Simulation summary

## Y2ZnTe4 in Fd-3m
HSE06+D3 results
computed band gap: 0.2 eV

## SiOS in P212121
r²SCAN results
computed band gap: 4.8 eV

## EuRu2Si2 in I4/mmm
GGA-PBE results
computed band gap: 0.0 eV

## Al2B3O6N in R3m
r²SCAN results
computed band gap: 6.7 eV

## β-Ca3N2
HSE results
computed band gap: 1.7 eV
lab value: Ca3N2 (α, anti-bixbyite, Ia-3): band gap 1.55 eV

## SrCaCoN2 in C2/m
r²SCAN results
computed band gap: 0.6 eV

## BeB5P3 in P-43m
GGA-PBE results
computed band gap: 0.3 eV

## NaSnN in P63mc
HSE results
computed band gap: 1.7 eV